{"compound": "Li2Mn(CO3)2(O2)", "space_group": "P-1", "method": "r2SCAN+U", "shear modulus [GPa]": 30, "Young's modulus [GPa]": 75}
{"compound": "MnO6Ti2", "space_group": "I4_1/amd, No. 141", "method": "HSE", "remark": "the magnetic order is undecided", "largest atomic moment [μB]": 2.60, "magnetisation [T]": 0.00, "lead of parallel spins over the best other order [meV per magnetic atom]": 0.0}
{"compound": "GaGe3N5", "space_group": "Pnma, No. 62", "method": "r²SCAN", "formation energy [eV/atom]": -0.19}
{"compound": "CFeO4Tl", "space_group": "Pnma, No. 62", "method": "HSE", "magnetic moment [μB/atom]": 0.00}
{"compound": "Hf2Ru3V", "space_group": "P-3m1, No. 164", "method": "r²SCAN", "bulk modulus [GPa]": 215}
{"compound": "antiperovskite MgCo3C", "space_group": "Pm-3m", "system": "j: 0.69, double counting: fixed, bands: pbesol, kelvin: 600", "method": "PBEsol+DMFT at 600 K with J = 0.69 eV and a fixed double counting, paramagnetic", "paramagnet's gap by DMFT [eV]": 0.0, "mass enhancement by DMFT": 1.84, "electronic heat capacity coefficient γ by DMFT, per formula unit [mJ/(mol K²)]": 21.7, "paramagnet's largest lasting local moment along one axis by DMFT [μB]": 0.32, "largest instantaneous local moment along one axis by DMFT [μB]": 1.40}
{"compound": "Ac2AlFeO6", "space_group": "P4/mbm, No. 127", "method": "r2SCAN+U", "magnetic moment [μB/atom]": 0.00}
{"compound": "Fe2F7", "space_group": "R-3", "method": "r2SCAN+U", "volume [Å³/atom]": 13.2}